Calculated properties

We ran RPBE//rev-vdW-DF2 on the reaction N(CH3)2* + O* → CH3NCH2* + OH* on W(110) and found that its barrier height from the separately adsorbed reactants is 1.40 eV.
We ran DFT (r2SCAN) on an O atom (bonded to 2 Ga and 1 Zn at 1.81 to 2.09 Å) in a-InGaZnO4 at a low density of 5.24 g/cm³ (defect-free, quenched sample 1) (remark: such values missed their lab check; a learned potential made the glass) and found that its ¹⁷O quadrupole coupling constant (C_Q) is 5.39 MHz and its quadrupolar asymmetry parameter η_Q is 0.66.
When a Zn atom (neighbours O at 1.99, 2.02, 2.06, 2.08 and 2.09 Å; nearest metal In at 2.92 Å) in amorphous indium gallium zinc oxide with an atomic ratio of In:Ga:Zn = 10:1:1 (defect-free, quenched sample 4) is calculated with DFT (r2SCAN) (remark: not checked against measurements; a learned potential made the glass), the initial-state Zn 1s core-level shift (CLS) from the mean Zn binding energy in the defect-free film is -0.20 eV.
When the reaction AlH(N(CH3)2)* → AlH* + N(CH3)2* on Al/Rh-terminated RhAl(110) is calculated with harmonic transition-state theory on r2SCAN+rVV10//rev-vdW-DF2 (remark: the same calculation in rev-vdW-DF2 missed its lab check on barriers), the log10 k_f(200 °C) in s⁻¹ is 0.5, the log10 k_f(300 °C) in s⁻¹ is 2.4, the log10 k_f(400 °C) in s⁻¹ is 3.7 and the log10 of the reverse rate constant in s⁻¹ at 300 °C, per site at unit coverages is 10.8.
When the molybdenum (321) surface with adsorbed C6H6 (1.67 nm² cell) is calculated with r2SCAN+rVV10//rev-vdW-DF2 (remark: not checked against measurements), the integral adsorption energy per adsorbate at 0.6 nm⁻² (negative if bound) is -2.84 eV, the integral adsorption energy per adsorbate at 1.2 nm⁻² (negative if bound) is -2.82 eV, the integral adsorption energy per adsorbate at 1.8 nm⁻² (negative if bound) is -2.81 eV and the integral adsorption energy per adsorbate at 2.4 nm⁻² (negative if bound) is -2.63 eV.
When the gas-phase reaction Sn(NEt2)2 → Sn(NHEt)(NEt2) + C2H4 is calculated with ωB97M-V//PBE0-D3(BJ) (remark: not checked against measurements), the reaction enthalpy change, ΔH_rxn (298 K) is 59.4 kJ mol⁻¹, the free energy change ΔG for the reaction at 298 K, 1 bar is 8 kJ mol⁻¹, the free energy change ΔG for the reaction at 500 K, 1 bar is -28 kJ mol⁻¹ and the free energy change ΔG for the reaction at 700 K, 1 bar is -63 kJ mol⁻¹.
We ran ωB97M-V//ωB97X-D3(BJ) on the homogeneous gas reaction in which Pt(PF3)3 oxidatively adds Si2H6 to afford Pt(SiH3)2(PF3)3 (remark: this method missed its lab check on transition metals' reaction enthalpies; the path may end in a higher isomer of the product) and found that its enthalpy change from reactants to products at 298 K is -98.1 kJ mol⁻¹, its Gibbs free energy of reaction at 100 °C and 1 bar is -26.1 kJ mol⁻¹, its Gibbs free energy of reaction at 200 °C and 1 bar is -6.5 kJ mol⁻¹, its Gibbs free energy of reaction at 300 °C and 1 bar is 13.0 kJ mol⁻¹ and its Gibbs free energy of reaction at 400 °C and 1 bar is 32.4 kJ mol⁻¹.
When Si_Hf in zircon-type HfSiO4 (charge -2) is calculated with DFT (r2SCAN), the Q_O (Bader, single atom at r = 2.8 Å from the defect centre) is -1.47 e, the Q_Si (Bader, single atom at r = 2.9 Å from the defect centre) is 3.19 e, the Q_Si (Bader, single atom at r = 3.1 Å from the defect centre) is 3.19 e, the Q_Hf (Bader, single atom at r = 3.3 Å from the defect centre) is 2.72 e, the Si Bader charge (mean of 2 atoms, 3.4 Å from defect centre) is 3.18 e and the Q_Hf (Bader, single atom at r = 3.4 Å from the defect centre) is 2.72 e.
When an In atom (bonded to 5 O at 2.03 to 2.16 Å) in In-Ga-O in the amorphous phase (In:Ga at. ratio 2:1) (defect-free, quenched sample 2) is calculated with DFT (r2SCAN) (remark: such values missed their lab check, which had only other elements; a learned potential made the glass), the C_Q (e²qQ/h) of ¹¹⁵In is 287 MHz and the quadrupolar asymmetry parameter η_Q is 0.32.
We ran RPBE//rev-vdW-DF2 on Si(CH3)2(N(C(CH3)(NCH(CH3)2))(CH(CH3)2)) adsorbed on Cu(111) (remark: the same calculation in rev-vdW-DF2 missed its lab check) and found that its formation energy w.r.t. CH4(g) + NH3(g) + SiH4(g) + H2(g) is 10.24 eV.
When the fluorite CoSi2 Σ11 (113)[1-10] symmetric tilt boundary with P replacing Co (1.07 solute atoms per nm²) is calculated with DFT (r2SCAN) (remark: not checked against measurements), the ΔE_seg, most stable site, referenced to the like site in bulk CoSi2 (negative for binding) is -0.30 eV.
When the reaction HCO* → CO* + H* on Rh(111) precovered with 6.0 CO per nm² (1.01 nm² cell) is calculated with rev-vdW-DF2 (remark: this method missed its lab check on clean surfaces' barriers), the activation energy from the adsorbed reactant is 0.48 eV, the reverse activation energy relative to the separately adsorbed products is 1.33 eV and the TS energy shift, covered minus clean surface, gas-referenced is 0.12 eV.
We ran hybrid DFT (HSE06) on the N_i–N_i center in 4H-SiC (4H polytype, charge +1, spin 1/2, about C1 symmetry, nucleus: C with 4 Si at 1.79 to 1.90 Å, 2.81 Å from the atom with the most spin) (remark: this charge is never the stable one) and found that its smallest-magnitude principal component of the carbon-13 HFC tensor is 14.1 MHz, its ¹³C hyperfine tensor eigenvalue with the second-largest absolute value is 14.2 MHz, its largest-magnitude principal value of the ¹³C hyperfine tensor is 25.3 MHz and its core spin-polarisation contribution to the ¹³C Fermi contact term is -3.64 MHz.
When polar orthorhombic (Pca21) ZrO2 with uncompensated vacancies on 4.69% of the O sites (stress-free, Zr32O61 cell) is calculated with DFT (PBEsol) (remark: not checked against measurements), the polycrystalline bulk modulus in the Hill approximation is 192 GPa and the shear modulus (Voigt–Reuss–Hill average) is 99 GPa.
When the O_i–C_Al center in alpha-Al2O3 (charge -3, C1 symmetry, local vibrational mode: the highest of 3, shared by the defect's O and C) is calculated with DFT (r2SCAN) (remark: its lab check passed, but had no case like this), the harmonic vibrational frequency shift on substituting ¹³C for the defect's ¹²C is -39.1 cm⁻¹ and the harmonic ¹⁶O → ¹⁸O isotope shift for the defect O atom is -31.4 cm⁻¹.
When CH3O adsorbed on Ni/Si-terminated NiSi(010) (axes b < a < c) is calculated with rev-vdW-DF2, the nearest-neighbour O_ads–Si_surf distance is 1.67 Å, the d_C–H of the adsorbed species is 1.10 Å and the d_C–O of the adsorbed species is 1.44 Å.
We ran HSE06 on r2SCAN geometries on an O atom (bonded to 3 In; 3.10 Å from the defect) at an O vacancy holding one H (charge -1; as H on metal; the missing O was bonded to 3 In and 1 Zn; nearest metals In at 1.8 Å, In at 2.0 Å, Zn at 2.1 Å, In at 3.2 Å and In at 3.4 Å) in In-Zn-O in the amorphous phase (In:Zn at. ratio 2:1) (remark: such values missed their lab check; a learned potential made the glass; it may ionize in a larger cell; metals trap two of the electrons, and in HSE06 such forms are almost never as stable as charge +1; includes a lasting rearrangement of the glass) and found that its ¹⁷O quadrupole coupling constant (C_Q) is 5.66 MHz.
We ran ωB97M-V/SMD//B3LYP-D4 on the aqueous reaction H2O + [BF(OH)2(OSiH3)]⁻ → [BF(OH)3]⁻ + SiH3(OH) (undissociated molecules at 1 mol/L in pure water, no explicit solvent) (remark: checked against only a few measurements) and found that its free-energy change ΔG from reactants to products at 25 °C is 6.8 kJ mol⁻¹ and its electronic reaction energy is 20.6 kJ mol⁻¹.
We ran r2SCAN+rVV10 on polar orthorhombic (Pca21) Hf0.5Zr0.5O2 with Ti on 6.25% of the cation sites ((111) film at +1% biaxial strain, one quasi-random Hf15Zr15Ti2O64 cell) and found that its cell volume divided by the number of cation sites is 33.62 Å^3, its ⟨δ_polar⟩ of the anions from fluorite sites is 0.267 Å and its average biaxial film stress σ_f (compressive negative) is 3.0 GPa.
When Ti on B's site in zinc-blende BP (F-43m) (charge +1, Ti relaxed off the site) is calculated with DFT (r2SCAN), the Ti–P distance for the 3 nearest P atoms among the neighbors of Ti and of its initial site is 2.23 Å, the Ti–P stretching force constant for the 3 nearest P atoms among the neighbors of Ti and of its initial site is 16.1 eV/Å², the Ti–B distance for the 3 nearest B atoms among the neighbors of Ti and of its initial site is 2.60 Å, the Ti–B stretching force constant for the 3 nearest B atoms among the neighbors of Ti and of its initial site is 1.3 eV/Å², the distance r(Ti–P) to the 4th nearest P (counting atoms neighbouring Ti or its site before relaxation) is 2.64 Å and the Ti–P bond-stretching force constant (4th closest P atom among the neighbours of Ti and of its original site) is 3.1 eV/Å².
When interstitial H in HfZrO4 (P-1) (an ordered alloy, with the pure elements as reservoirs) is calculated with rev-vdW-DF2 with HSE06 band edges (remark: a lower state may be missing; not checked against measurements), the formation energy with the Fermi level at midgap is 0.16 eV and the defect charge state q (E_F at midgap) is 1 e.
We ran RPBE//rev-vdW-DF2 on CO* → C* + O* on CO-precovered Ru(10-15) (8.9 CO/nm²) (1.35 nm² cell) (remark: the layer rearranges into a higher form than its reference, and a lower one may exist; the search may have missed a lower arrangement of the layer) and found that its activation energy from the adsorbed reactant is 1.15 eV, its reverse activation energy relative to the separately adsorbed products is 1.14 eV and its TS energy shift, covered minus clean surface, gas-referenced is 1.09 eV.
When hexagonal wurtzite AlN with a cation-site Ca fraction of 4.17% and an anion-site O fraction of 4.17% (stress-free, one quasi-random Al46Ca2N46O2 cell, single domain) is calculated with hybrid DFT (HSE06) (remark: not checked against measurements), the C11 is 379 GPa, the C12 is 140 GPa, the C13 is 112 GPa, the C33 is 345 GPa and the C44 is 114 GPa.
When the gas-phase reaction SiF3Br → SiF2Br + F is calculated with ωB97M(2)//PBE0-D3(BJ), the DH_298 (bond dissociation enthalpy) is 660.0 kJ mol⁻¹.